## (01-11)-oriented Ta₄W₂Mo₃ surface (P-3m1, #164)
r2SCAN results
surface energy: 3.30 J/m2